crystal	symmetry	theory	ε_inf	ionic contribution to the dielectric constant	index of refraction	birefringence	reflectance R (hν < E_g)	clamped-ion polarisability [Å³ per formula unit]	experimental value
monoclinic Ag2V2O7	C2/m	r²SCAN and HSE06	5.71	6.60	2.39	0.792	0.168	23.6	-
collinsite (Ca2Mg(PO4)2·2H2O)	-	r2SCAN meta-GGA	2.72	5.39	1.65	0.042	0.060	16.1	refractive index = 1.642 (collinsite, single crystal, at 589 nm, middle principal value, may contain some Fe)
C4H8Cl2CoO2	C2/c	r²SCAN+rVV10 and HSE06	2.66	1.37	1.63	0.061	0.057	14.8	-
trigonal SrPdWO6	P312	r2SCAN meta-GGA	5.17	10.2	2.27	0.657	0.151	17.5	-